a substrate-free ZrO$_{2}$ film with a thickness of 5 cation layers, cut parallel to the (011) plane of the polar Pca21 crystal (polar axis c, bare) was studied in HSE06 on r2SCAN+rVV10 geometries (remark: not checked against measurements), where its E$_{rel}$ of the parent crystal (reference: bulk monoclinic P21/c) equals 62.7 meV per cation.